DFT results

## SiC [P3m1], V on Si's site, site 1b at 1/3 2/3 0.6
r²SCAN with HSE06 band edges results
transition level ε(0/+1) measured from the VBM: 1.52 eV
transition level ε(0/+1) measured down from the CBM: 1.11 eV
transition level ε(-1/0) measured from the VBM: 2.28 eV
transition level ε(-1/0) measured down from the CBM: 0.35 eV
lab value: SiC (6H, P63mc): defect level above the valence band = 1.46 eV (single crystal, for V, donor, quasi-cubic Si sites, photo-neutralisation), defect level below the conduction band = 1480 meV (single crystal, for V, donor, h site, photoinduced transient spectroscopy), defect level above the valence band = 2.4 eV (for V, acceptor), defect level below the conduction band = 0.7 eV (for V, acceptor, Si site)